We ran vdW-DF-cx on TaAu (Pmmn, #59) and found that its volume is 17 Å³ per atom.
We ran PET-OMAD-S (machine-learned potential) on W$_2$MoSi (P4$_2$/mmc, #131) and found that its volume is 15 Å³ per atom.
When Cs3FCl2 (P-3m1) is calculated with BLYP, the volume is 41 Å³ per atom.
When TiSe3 (P21/m) is calculated with HSE06+D3(BJ), the volume is 20 Å³ per atom.
When BeZn$_4$S$_5$ (I-4m2, #119) is calculated with PBEsol+U, the volume is 17 Å³ per atom.
We ran MACE-MPA-0 (machine-learned potential) on Al$_5$As$_2$Sb$_3$ (R3m, #160) and found that its volume is 27 Å³ per atom.
We ran DFT-LDA on RhAlCl6 (C2) and found that its volume is 20 Å³ per atom.
We ran PET-OMat-S (machine-learned potential) on Ti3NiRh2 (P4/mmm) and found that its volume is 14 Å³ per atom.
We ran r2SCAN+D3(BJ) on Sc$_2$AlInO$_6$ (P2$_1$/c, #14) and found that its volume is 10 Å³ per atom.
When Ag$_2$HgSiS$_2$Se$_2$ (Fmm2, #42) is calculated with GGA-PBEsol, the volume is 23 Å³ per atom.
When Sc$_2$O (P6$_3$mc, #186) is calculated with r²SCAN, the volume is 16 Å³ per atom.
When Mo5PtAl2 (P-4m2) is calculated with EAM (force field), the volume is 16 Å³ per atom.
We ran r2SCAN+rVV10 on ZrNi$_2$Zn$_3$ (P6/mmm, #191) and found that its volume is 14 Å³ per atom.
We ran HSE on SrMgSSe (R3m, #160) and found that its volume is 24 Å³ per atom.
When SnSi2 (I41/amd) (-0.8% biaxial strain in the (110) plane) is calculated with GGA-PBEsol, the volume is 24 Å³ per atom.
When L12 Ni$_3$In is calculated with HSE, the volume is 13 Å³ per atom.
We ran PET-MAD-S 1.6 (machine-learned potential) on Ga$_5$N$_4$Sb (R3m, #160) and found that its volume is 14 Å³ per atom.
We ran r²SCAN on CdMg$_5$S$_5$Se (P3m1, #156) and found that its volume is 24 Å³ per atom.
We ran r²SCAN on half-Heusler HfPtGe (F-43m) (+2.4% uniaxial strain along [001]) and found that its volume is 19 Å³ per atom.
When Hg3SSeTe (Imm2) is calculated with rev-vdW-DF2, the volume is 31 Å³ per atom.
When SnPtS$_3$Se (Cm, #8) is calculated with MACE-MPA-0+D3(BJ) (machine-learned potential), the volume is 21 Å³ per atom.
We ran GGA-PBEsol on HfAgGa (P-6m2, #187) and found that its volume is 17 Å³ per atom.
We ran r²SCAN on CaIr$_2$SiGe (I4mm, #107) ((100)-plane biaxial strain: -1%) and found that its volume is 17 Å³ per atom.
We ran HISS+SOC on wurtzite-kesterite Ag$_2$ZnSnS$_4$ ((001)-plane biaxial strain: -0.75%) and found that its volume is 23 Å³ per atom.